Computed values

When a (110)-oriented tetragonal Ru₄CuAl₅ surface (P4/m) (9.3 Å film) is calculated with HSE06 (remark: doubtful: it includes the strain energy of another functional's geometry), the specific surface energy is 3.29 J/m².

We ran r2SCAN on the (001) surface of Sr2Ga2Ge (C2/m) (10.5 Å film) and found that its specific surface energy is 0.69 J/m².

When a (110)-oriented monoclinic TaMo₁₀ surface (C2/m) (8.3 Å film) is calculated with EAM (force field), the specific surface energy is 2.60 J/m².

We ran PET-OMat-S (machine-learned potential) on the (100) surface of CaMgBi (I4/mmm) (6.8 Å film) and found that its specific surface energy is 0.66 J/m².

When a (010)-oriented orthorhombic Hf₆CoPd₂ surface (Amm2) (20.6 Å film) is calculated with HSEsol (remark: doubtful: it includes the strain energy of another functional's geometry), the specific surface energy is 1.64 J/m².

As measured, ZnSe (F-43m) has a surface energy of 0.6 J/m² ((110) face, fracture energy, fracture experiments). We ran WC on the (010) surface of ZnSe (Pmmn) (6.1 Å film) (remark: doubtful: it includes the strain energy of another functional's geometry) and found that its specific surface energy is 0.32 J/m².

We ran r²SCAN+rVV10 on the (110) surface of RuPt (P4/mmm) (7.6 Å film) (remark: doubtful: it includes the strain energy of another functional's geometry) and found that its specific surface energy is 2.97 J/m².

We ran EAM (force field) on a (110)-oriented tetragonal AgCu₇ surface (P4/mmm) (9.2 Å film) and found that its specific surface energy is 1.22 J/m².